Calculated properties

1. Al(CH3CH(CH2)CH3)(acac)* → Al(acac)* + CH3CH(CH2)CH3* on the Al/Ni-terminated NiAl(110) surface, acac: acetylacetonate: rev-vdW-DF2 breaking Al-C bond distance at the TS 2.88 angstrom, TS imaginary mode frequency with a frozen slab (absolute value) 54 cm-1, net atomic Bader charges summed over the adsorbate in the transition state 0.37 e, ZPE correction to the forward barrier 0.00 eV
2. Al(C2H5)3F(ads) → Al(C2H5)2F(ads) + C2H5(ads) on Al3Ti(110) with Al termination: rev-vdW-DF2 breaking Al-C bond distance at the TS 2.45 angstrom, TS imaginary mode frequency with a frozen slab (absolute value) 28 cm-1, net atomic Bader charges summed over the adsorbate in the transition state -1.04 e, ZPE correction to the forward barrier 0.02 eV
3. cleavage of Al(CH3)3* into Al(CH3)2* and CH3* on the aluminum-terminated (001) face of theta-CuAl2 already bearing 4.1 adsorbed CH3 per square nanometer, in-plane cell area 1.46 nm²: rev-vdW-DF2 (remark: the saddle has no imaginary mode on a rigid slab; the surface itself rearranges) breaking Al-C bond distance at the TS 2.25 angstrom, net atomic Bader charges summed over the adsorbate in the transition state -0.30 e, ZPE correction to the forward barrier 0.01 eV